Simulation summary

rev-vdW-DF2 gives the band of the O-C stretch of CH3 bonded to O (mixed with the Hf-O stretch of O bonded to C and Hf; the higher in wavenumber of 2 such; one mode per cell) at the reacting site after the step O-Hf(OMe)3* + H2S → O-Hf(OMe)2(SH)* + MeOH (earlier: Hf(OMe)4 monomer binds at O-H and loses OMe as MeOH) on α-cristobalite SiO2(101) with 4.9 single silanols per nm² (1.6 nm² cell) (remark: such values missed their lab check in r2SCAN+rVV10; the product may have lower forms) a harmonic wavenumber of 1179 cm-1.
DD-r2SCAN predicts that the Pt<sub>Si</sub>-Si<sub>i</sub> associate in silicon (μ<sub>tot</sub>(q = +1) = 1 μB, μ<sub>tot</sub>(q = 0) = 0 μB) (remark: it has rearranged away from the named sites; from an extrapolated curve; such barriers missed their lab check, and real ones can be far lower) has a classical barrier to hole trapping by the defect in charge state 0, from configuration-coordinate curves of 0.00 eV and a Marcus activation energy for hole capture by the defect in charge state 0 of 0.01 eV.